Calculated properties

Q: What does ωB97M(2)//PBE0-D3(BJ) give for the gas-phase reaction SiF3(NMe2) → SiF3 + NMe2 (remark: not checked against measurements)?
A: The bond strength as the dissociation enthalpy at T = 298 K is 445.6 kJ mol⁻¹.